crystal & space group & case & functional & result \\
\hline
Cs2CuGaCl6 & #164 & - & PBEsol & calculated band gap Eg 0.8 eV \\
CoF2 & P42/mnm & -4.5% biaxial strain in the (001) plane & PBE+U & net spin moment 0.0 Bohr magnetons per atom \\